Computed values

formula; case; theory; remark; zinc-67 quadrupolar coupling C_Q [MHz]; EFG tensor asymmetry
amorphous InGaZnO4; "Zn atom (bonded to 4 O; 1.88 Å from the defect) at an O vacancy (charge +2; the missing O was bonded to 2 Ga and 1 Zn; nearest metals Zn at 1.9 Å, Ga at 2.1 Å, Ga at 2.7 Å, In at 3.6 Å and Ga at 3.8 Å)"; DFT (r2SCAN); "such values missed their lab check; a learned potential made the glass; includes a lasting rearrangement of the glass"; -23.3; 0.24